Calculations on a tellurium antisite on the cadmium site (Te(Cd)) in MgCd3Te4 [Amm2] (Wyckoff site 2a, x = 0, y = 0, z = 0.5) with r2SCAN+rVV10 with HSE06 band edges yield a zero phonon line (electron capture at charge +1) of 1.36 eV, a relaxation energy (electron capture at charge +1) of 0.48 eV, a mean phonon energy (electron capture at charge +1) of 15 meV, a lower bound on the Huang Rhys factor (electron capture at charge +1) of 32.5, a classical barrier to nonradiative capture (electron capture at charge +1) of 0.41 eV and an emission peak if radiative (electron capture at charge +1) of 0.88 eV.